Simulation summary

transition-state theory on ωB97M-V gives the gas-phase reaction Ta(OtBu)5 → Ta(OH)(OtBu)4 + Me2C=CH2 (remark: not checked against measurements) a log10 of the high-pressure rate constant in s⁻¹ (200 °C) of -9.1, a log10 of the high-pressure rate constant in s⁻¹ (300 °C) of -5.1 and a log10 of the high-pressure rate constant in s⁻¹ (400 °C) of -2.3.

rev-vdW-DF2 predicts that the transition state for diffusion of O into the Si-terminated CoSi2(111) surface (2.0 O atoms/nm², between its most stable site on the surface and that up to 2.58 Å deep) has a vibrational frequency of O in the fixed host (lower of two modes across the path) of 370 cm⁻¹ and a vibrational frequency of O in the fixed host (higher of two modes across the path) of 640 cm⁻¹.